Computed values

[HSE06 hybrid DFT] orthorhombic CdBaOS (Cmcm): net spin moment = 0.0 Bohr magnetons per atom
[r2SCAN meta-GGA] tetragonal Ga3Y2 (I4/mmm): √⟨v_F²⟩ = 7.13 10⁵ m/s, intraband plasma frequency for a-axis polarisation = 6.21 eV, unscreened plasma frequency along b = 6.21 eV, plasma frequency for light polarized along c = 3.00 eV
[r2SCAN meta-GGA] orthorhombic Al3Pt2La5 (Cmcm): formation energy per atom = -0.8 eV per atom
[r2SCAN meta-GGA] tetragonal ZnCuAgGeTe4 (I-4): thermal-conductivity-weighted median phonon mean free path at room temperature from r2SCAN BTE calculations = 87.5 nm, fractional four-phonon contribution to the inverse lifetime of heat-carrying phonons at room temperature from Boltzmann transport theory at the r2SCAN level = 17.3 %
[r2SCAN meta-GGA] D03 NiFe3: largest atomic magnetic moment = 3.05 Bohr magnetons, spontaneous magnetization = 2.36 T, absolute DOS spin polarization at E_F = 60 %, lowest energy among non-FM spin configurations, referenced to FM = 200 meV per magnetic atom
[HSE06 hybrid DFT] SnInCuS4 thiospinel (Imma), temperature: 300: highest principal lattice thermal conductivity at room temperature from the Peierls–Boltzmann equation with the HSE06 hybrid functional = 3.01 W m-1 K-1, average isotopically pure lattice thermal conductivity at room temperature (BTE, HSE06) = 2.56 W m-1 K-1, four-phonon scattering fraction for heat-carrying phonons at room temperature (BTE, HSE06) = 11.4 %, Λ_50 at room temperature (phonon BTE, HSE06) = 46.2 nm, a-axis lattice thermal conductivity at room temperature (BTE, HSE06) = 2.04 W m-1 K-1, lattice thermal conductivity along the b axis at room temperature from the Boltzmann transport equation with HSE06 = 3.01 W m-1 K-1
[isotropic Eliashberg theory in r²SCAN] ZrTiC2 (R-3m): isotropic Eliashberg T_c = 0.0 K
[r2SCAN meta-GGA] orthorhombic PtNi4La (Cmmm): shear elastic modulus = 69 GPa, E = 180 GPa